First-principles data

β-Si3N4, N monovacancy, charge 0, spin 1/2, on the N site with 3 Si at a mean 1.73 Å, about Cs symmetry, nucleus: N with 3 Si at 1.73 Å, 4.37 Å from the atom with the most spin, mean of 2 alike / r2SCAN on HSE06 geometries / ¹⁴N nuclear quadrupole coupling constant: -2.28 MHz / Voronoi atomic spin population ρ: 0.005 electrons